Computed values

formula  symmetry  system  method  result
Rh2O3(II)-type In2O3  -  neutral Li interstitial defect (Li(i)), 40-atom supercell, O-rich conditions  SevenNet-l3i5 (machine-learned potential)  formation energy E_f 0.14 eV
monoclinic SnPbSTe  Cm  (010) slab, d_slab = 6.6 Å  DFT-HSE06  calculated direct band gap 1.084 eV
trigonal In2NP  P3m1  (11-20) slab, d_slab = 7.6 Å  DFT-PBEsol  EA 4.60 eV
rhombohedral CaSrF4  R-3m  (11-20) slab, d_slab = 5.9 Å  DFT-PBEsol  EA 0.96 eV
B2 NiAl  Pm-3m  (110) slab, d_slab = 6.1 Å  DFT-r2SCAN  DOS within ~0.2 eV of E_F 0.478 states/eV per atom
ScZrTiTaO8  I-4  -  DFT-PBEsol  hole conductivity effective mass (directional harmonic mean) 1.664 m_0
rhombohedral In3Ga2P3As2  R3m  (11-20) slab, d_slab = 8.2 Å  HSEsol  calculated direct band gap 1.908 eV
rhombohedral Li2NbBiO6  R3  neutral Li-on-Nb antisite (Li(Nb)), pure-element reservoirs, 40-atom supercell  SevenNet-0 (machine-learned potential)  formation energy E_f 9.90 eV